According to DFT (r2SCAN), V_C in zinc-blende SiC (most favourable atomic arrangement for each defect charge) (remark: not checked against measurements) has a relaxation volume (charge +1, Fermi level at the valence band top) of -1.0 Å³, a relaxation volume (charge +1, Fermi level at the conduction band bottom) of -1.4 Å³, a slope of the formation energy with tensile biaxial strain in the (001) plane (charge +1, Fermi level at the valence band top, minimum over orientations) of -38 meV/%, a slope of the formation energy with tensile biaxial strain in the (001) plane (charge +1, Fermi level at the valence band top, maximum over orientations) of 133 meV/%, a slope of the formation energy with tensile strain under uniaxial stress along [110] (charge +1, Fermi level at the valence band top, minimum over orientations) of -20 meV/% and a slope of the formation energy with tensile strain under uniaxial stress along [110] (charge +1, Fermi level at the valence band top, maximum over orientations) of 70 meV/%.
According to DFT (r2SCAN), In_Sc in ScAl3 in Pm-3m has a relaxation volume (216-site supercell) of 9.0 Å³, a distance from the defect atom to the nearest Al atom of 2.91 Å and a Bader charge of the In defect atom of -0.38 e.
At the DFT (r2SCAN) level, a nearest-neighbor B_C–V_C pair in C in Fd-3m (lowest-energy state along the hop path) (remark: this method missed its lab check) shows a relaxation volume (charge -1, Fermi level at the valence band top) of 1.2 Å³ and a relaxation volume (charge -1, Fermi level at the conduction band bottom) of 0.4 Å³.
According to DFT (r2SCAN), F on O's site next to Si on Zr's site in monoclinic ZrO2 in P21/c (in its lowest form at each charge) (remark: not checked against measurements) has a relaxation volume (charge +1, Fermi level at the valence band top) of -2.5 Å³, a relaxation volume (charge +1, Fermi level at the conduction band bottom) of -2.4 Å³, a slope of the formation energy with tensile biaxial strain in the (001) plane (charge +1, Fermi level at the valence band top) of 196 meV/% and a slope of the formation energy with tensile strain under uniaxial stress along [100] (charge +1, Fermi level at the valence band top) of 57 meV/%.